DFT results

compound	space group	method	elastic Debye temperature [K]
Cd5OS4	I-4m2	DFT (LDA)	214.0
Ba4SSe3	Pmmm	DFT-PBEsol	222.0